perovskite KTaO3 with 4 Na for K in 8 formula units, one quasi-random cell, stress-free by DFT (LDA) (remark: not checked against measurements) → E_form from 0.5 perovskite-type KTaO3 and 0.5 perovskite-type NaTaO3 69.2 meV per formula unit